First-principles data

Compound & Space group & Method & Energy of mixing from Mo and Au in the Im-3m structure [meV/atom] \\
\hline
MoAu & R-3m & EAM (force field) & 286.2 \\